First-principles data

[r²SCAN] Sr2PdAu3Zn4 (P-4m2): absorptive part of the interband relative permittivity at 0.5 eV = 94, absorptive part of the interband relative permittivity at 0.75 eV = 48, absorptive part of the interband relative permittivity at 1 eV = 37, absorptive part of the interband relative permittivity at 1.25 eV = 25, absorptive part of the interband relative permittivity at 1.5 eV = 19, absorptive part of the interband relative permittivity at 2 eV = 12
[r²SCAN] tetragonal LaNi2Bi2 intermetallic (P4/nmm, no. 129): absorptive part of the interband relative permittivity at 3 eV = 14, absorptive part of the interband relative permittivity at 5 eV = 10
[r²SCAN] hexagonal CaMg2Cu9 intermetallic (P63/mmc, no. 194): absorptive part of the interband relative permittivity at 3 eV = 6.9, absorptive part of the interband relative permittivity at 5 eV = 4.4
[r²SCAN] BaIn2Ga2 (I4/mmm): absorptive part of the interband relative permittivity at 0.5 eV = 51, absorptive part of the interband relative permittivity at 0.75 eV = 29, absorptive part of the interband relative permittivity at 1 eV = 28, absorptive part of the interband relative permittivity at 1.25 eV = 30, absorptive part of the interband relative permittivity at 1.5 eV = 27, absorptive part of the interband relative permittivity at 2 eV = 27